Simulation summary

Crystal	Symmetry	System	Functional	Remark	Formation energy E_f [eV]
CuAlGe	F-43m	neutral Cu-on-Ge antisite, 24-atom cell, from the pure elements	HSE06	doubtful: it includes the strain energy of another functional's geometry	0.10
SnGe5	P3m1	neutral Ge-on-Sn antisite (site 1 of 2), 48-atom cell, Sn-rich	SCAN+rVV10	doubtful: it includes the strain energy of another functional's geometry	-0.22
Zn₄SnGeO₈	#12	neutral Ge_Zn (4-fold site), 28-atom cell, from the pure elements	MACE-MPA-0+D3(BJ) (machine-learned potential)	-	1.86
Y₅Sc₃Sb₈	#166	neutral v_Y (site 2 of 3), 32-atom cell, from the pure elements	PET-OMat-S (machine-learned potential)	-	4.18
MnFeCoNi	#119	neutral Mn_Co, 32-atom cell, from the pure elements	PBEsol	doubtful	-0.26
Cu₇GaAl₄	#2	neutral v_Al (next to 3 Al, 8 Cu and 1 Ga), 24-atom cell, from the pure elements	TM	doubtful: it includes the strain energy of another functional's geometry	1.37
MgSc₂VO₆	#1	neutral Va_O (site 1 of 6), 30-atom cell, from the pure elements	optPBE-vdW	doubtful: it includes the strain energy of another functional's geometry	5.86
Ga₃Al₅P₆As₂	#6	neutral As_P (site 1 of 6), 32-atom cell, from the pure elements	r2SCAN	-	0.23
TiMo₃C₂N₂	#187	neutral v_Mo (next to 6 N), 32-atom cell, from the pure elements	PET-OMat-S (machine-learned potential)	-	2.56
Ga₃Al₃NAs₅	#6	neutral v_Al (next to 2 N), 24-atom cell, from the pure elements	optB88-vdW	doubtful: it includes the strain energy of another functional's geometry	3.00
Ba₄GeBr₄	#12	neutral v_Ba (next to 4 Br and 2 Ge), 27-atom cell, from the pure elements	PET-OMat-S (machine-learned potential)	-	2.52
YbAl₂Ge₂	#164	neutral Al_Yb, 30-atom cell, from the pure elements	r2SCAN	doubtful	3.48
BaPbTi₂O₆	#38	neutral Pb_Ti, 30-atom cell, from the pure elements	PBEsol	-	7.79
Ti₃Ni₄As₄	#121	neutral v_Ti (site 2 of 2), 33-atom cell, from the pure elements	HSE06	doubtful: it includes the strain energy of another functional's geometry	4.33
Pd₂AuBi₄	#166	neutral Pd_Au, 28-atom cell, from the pure elements	optPBE-vdW	doubtful: it includes the strain energy of another functional's geometry	-0.35
CSi₇	#115	neutral v_C, 32-atom cell, C-rich	SCAN	doubtful: it includes the strain energy of another functional's geometry	1.00
Fe₂Pd₅Au	#55	neutral Pd_Au, 32-atom cell, from the pure elements	r2SCAN+rVV10	doubtful: it includes the strain energy of another functional's geometry	-0.08
In₁₂GaSn₃	#123	neutral v_In (site 5 of 5), 32-atom cell, from the pure elements	mBEEF	doubtful: it includes the strain energy of another functional's geometry	0.09
Ga6Se5S	-	neutral Ga vacancy (site 1 of 6) in a sheet, 36-atom cell, from the pure elements	HSE06	doubtful: it includes the strain energy of another functional's geometry	3.40
Hf₃ZrS₄Se₄	#10	neutral v_Hf (site 2 of 3), 24-atom cell, from the pure elements	rVV10	-	6.32
TaVO₅	#26	neutral Cuᵢ, 28-atom cell, from the pure elements	TM	doubtful: it includes the strain energy of another functional's geometry	1.26
ZrSn4S2Se8	P3m1	neutral Sn vacancy (site 3 of 4), 45-atom cell, from the pure elements	SCAN+rVV10	doubtful: it includes the strain energy of another functional's geometry	4.94
MgLaSn	P63/mmc	neutral La vacancy (site 1 of 2), 36-atom cell, from the pure elements	HSE06	doubtful: it includes the strain energy of another functional's geometry	3.41
CrMn2Pt	P4/mmm	neutral Cr-on-Pt antisite, 32-atom cell, from the pure elements	PBEsol	doubtful	1.78